Compound & Space group & Case & Theory & Result \\
\hline
orthorhombic germanium(II) sulfide & Pnma & two-dimensional structure, 2 monolayers & rev-vdW-DF2 & mean distance to the closest neighbouring atom 2.433 Å; thickness excluding van der Waals radii 7.860 Å; mean interlayer spacing ⟨d⟩ 5.240 Å \\
FeB-type zirconium monosilicide & - & (010)-oriented surface, 7.6 Å thick & PBE & mean distance to the closest neighbouring atom 2.557 Å; film thickness (nucleus to nucleus) 5.813 Å; min. internuclear distance 2.407 Å \\
TiSnS4 (titanium tin sulfide) & Imma & (110)-oriented surface, 12.5 Å thick & PBEsol & mean distance to the closest neighbouring atom 2.394 Å; film thickness (nucleus to nucleus) 10.77 Å; min. internuclear distance 2.280 Å \\
rhombohedral tungsten(IV) sulfide & - & two-dimensional structure, 2 monolayers & PBE+D3(BJ) & mean distance to the closest neighbouring atom 2.409 Å; thickness excluding van der Waals radii 9.222 Å; mean interlayer spacing ⟨d⟩ 6.069 Å \\
D022 TaPd3 & - & (100)-oriented surface, 7.9 Å thick & PBE & mean distance to the closest neighbouring atom 2.659 Å; film thickness (nucleus to nucleus) 5.973 Å; min. internuclear distance 2.634 Å \\
TiHfCN & R3m & (11-20)-oriented surface, 6.3 Å thick & PBEsol & mean distance to the closest neighbouring atom 2.027 Å; film thickness (nucleus to nucleus) 4.696 Å; min. internuclear distance 1.969 Å \\
Ga2Al3As3Sb2 & R3m & (11-20) surface, 6.2 Å film & PBEsol & mean distance to the closest neighbouring atom 2.514 Å; film thickness (nucleus to nucleus) 4.978 Å; min. internuclear distance 2.430 Å \\
HfMoC (hafnium molybdenum carbide) & P3m1 & (11-20)-oriented surface, 7.8 Å thick & PBE & mean distance to the closest neighbouring atom 2.103 Å; film thickness (nucleus to nucleus) 6.311 Å; min. internuclear distance 1.991 Å \\